Simulation summary

Calculations on a (001) film of Hf4VC5 (about 11 Å thick ({100} on the underlying cubic axes), with Si for the outermost C) with DFT-PBEsol (remark: doubtful) yield an average DOS within approximately ±0.2 eV of the Fermi level of 0.473 states/eV per atom. Calculations on a neutral Ag-site vacancy (V_{Ag}) (site 2 of 5) in Sn3InAg12 (No. 123) (32 atoms per supercell) with DFT-r2SCAN yield an average DOS within approximately ±0.4 eV of the Fermi level of 0.331 states/eV per atom. With PBEsol+DMFT, we obtain for a 2D sheet of Ni2TeSe3 (No. 166) (2-layer) a calculated band gap of 0.00 eV. With DFT-r2SCAN, we obtain for a Pb substitutional on In (Pb_{In}) (next to 1 As and 3 Sb) in AlInAsSb (No. 156) (1 of 8 replaced) a unit-cell edge length a of 4.329 angstrom, a c-axis lattice parameter of 14.37 angstrom, an average distance from the dopant site to its 4 nearest neighbors of 2.864 angstrom and a change in average atomic volume of 1.158 %. Calculations on a neutral Nb-site vacancy (V_{Nb}) in NbYN2 (No. 62) (32 atoms per supercell, pure elements as reference) with DFT-PBEsol yield a defect formation energy of 3.89 eV. With r2SCAN+D3(BJ), we obtain for a neutral Li interstitial defect (Li_{i}) in Hf2S2SeTe (No. 1) (24 atoms per supercell) an average DOS within approximately ±0.4 eV of the Fermi level of 0.261 states/eV per atom. Calculations on neutral W on the Mo site (W_{Mo}) in Mo3WZr2 (No. 166) (24 atoms per supercell) with DFT-r2SCAN yield an average outward displacement of the defect's nearest neighbors of 0.004 angstrom and a greatest distance moved by any host atom of 0.007 angstrom. Calculations on Ag8ZrHfSc10 (No. 139) with PET-MAD-S 1.6 (machine-learned potential) yield a mean atomic volume of 20.8 Å³ per atom. With DFT-r2SCAN, we obtain for Rh5Cr2 (No. 15) a heat of formation of 0.00 eV/atom. With DFT-r2SCAN, we obtain for YPt6Ga (P4/mmm) an average DOS within approximately ±0.4 eV of the Fermi level of 0.576 states/eV per atom. With DFT-PBEsol, we obtain for Y2O (Fddd) an average DOS within approximately ±0.4 eV of the Fermi level of 0.688 states/eV per atom. With DFT-HSE06, we obtain for a SnGe3(110) slab (No. 122) (slab thickness 8.3 Å, H-passivated) an IP of 4.74 eV. Calculations on Ni3Rb2S4 (No. 69) with DFT-HSE06 yield a calculated band gap of 2.27 eV. Calculations on an Al2PtIrMg4(11-20) slab (No. 187) (4.3 Å thick) with DFT-PBEsol yield a vacuum work function of 3.81 eV. With DFT-r2SCAN, we obtain for a neutral La-site vacancy (V_{La}) in Ni4La2MgSb3 (No. 115) (30 atoms per supercell) an average DOS within approximately ±0.4 eV of the Fermi level of 0.586 states/eV per atom. With r2SCAN+SOC, we obtain for Zn4Ag2Cu2Li (No. 71) an average DOS within approximately ±0.4 eV of the Fermi level of 0.252 states/eV per atom and a mixing enthalpy with respect to I4/mmm LiAg4Zn4 and I4/mmm LiCu4Zn4 of 28.59 meV per atom. Calculations on Pd2Cd (P-1) with DFT-r2SCAN yield an average DOS within approximately ±0.4 eV of the Fermi level of 0.439 states/eV per atom. With DFT-r2SCAN, we obtain for a Rh4MnHf5(110) slab (No. 123) (6.8 Å thick) a magnetic moment of 0.30 μB per atom. With r2SCAN+SOC, we obtain for the (110) surface of SrY4Se5 (C2/m) (7.7 Å film) an average DOS within approximately ±0.2 eV of the Fermi level of 0.568 states/eV per atom. With DFT-HSE06, we obtain for a ZnIrLa(100) slab (No. 62) (10.6 Å thick) an average DOS within approximately ±0.2 eV of the Fermi level of 0.436 states/eV per atom. Calculations on a neutral Sr vacancy (site 2 of 2) in Sr4MoVO8 (Cmmm) (28-atom cell) with DFT-r2SCAN yield an average DOS within approximately ±0.4 eV of the Fermi level of 0.245 states/eV per atom and a largest single-site spin moment (m_max) of 1.109 μB. Calculations on the (001) surface of KGaSe2 (C2/c) (16.1 Å film) with DFT-r2SCAN yield an IP of 5.59 eV. Calculations on Mg6Ca3SbP2As3 (No. 157) with DFT-r2SCAN yield a heat of formation of -1.08 eV/atom. Calculations on Mg5Sr2Si3 (No. 99) with DFT-PBEsol yield an average DOS within approximately ±0.4 eV of the Fermi level of 0.306 states/eV per atom.